Computed values

When H_i–N_O in hexagonal La2O3 (charge +1, spin 1/2, on the O site with 6 La at a mean 2.73 Å, about C1 symmetry, nucleus: La with 6 O at 2.27 to 2.69 Å, 1 H at 2.52 Å and 1 N at 2.92 Å, 2.92 Å from the atom with the most spin) is calculated with DD-PBE0 on HSE06 geometries (remark: this charge is never the stable one; the isotropic part lacks core polarization), the isotropic hyperfine constant a_iso of ¹³⁹La is 5.95 MHz and the anisotropic HF constant b of ¹³⁹La (defined by A∥ = a + 2b) is 17.1 MHz.